Calculated properties

PBEsol gives Nd2Co3Al9 (Cmcm) a density of 5.27 g/cm^3, an E_compound − E_competing phases of 4 meV per atom and a total DOS at the Fermi energy of 0.49 per eV per atom.
r2SCAN predicts that MgHfN₂ (I4₁/amd, tetragonal) has a computed minimum direct band gap of 1.19 eV.
r2SCAN, Reuss's bound at 300 K predicts that Ag₂SiS₃ (P2₁/c, monoclinic) has a BR (300 K, r2SCAN) of 37.8 GPa.
r2SCAN+U, with HSE06's ε∞ predicts that triclinic NiV₂O₆ has a low-frequency dielectric constant of 14.6.
r2SCAN+U gives BiMg2MnO6 (P1) a maximum on-site magnetic moment of 3.32 μ_B, a net magnetization of 0.00 T and an energy by which FM order is favored over the best competing order of -18 meV per magnetic atom.
r2SCAN+rVV10, from the optical spectrum gives Sc₅Pd₄Si₆ (Immm, orthorhombic) a Drude plasma frequency of 2.25 eV.
r2SCAN gives L12 Cu₃Al an electrical resistivity of a square nanowire 8 nm wide at 300 K (r2SCAN, with any SOC correction) of 12.7 uOhm cm, an electron Drude lifetime τD at T = 300 K from r2SCAN, with spin–orbit correction if any of 15.0 fs, a phonon-limited resistivity at 77 K from the Ziman formula (r2SCAN, including any spin-orbit correction) of 0.61 uOhm cm, a plasma frequency ωp (r²SCAN, with any spin-orbit correction) of 9.05 eV, a d ln ρe-ph/dT at T = 300 K (r2SCAN, SOC-corrected where applicable) of 0.366 % per K and a resistivity anisotropy ρ_max/ρ_min (r2SCAN, with any spin-orbit correction) of 1.00.
strained cells' levels (r2SCAN, without spin-orbit coupling) predicts that K₂UO₄ (I4/mmm, tetragonal) has a deformation potential constant E1 for electrons of 1.0 eV.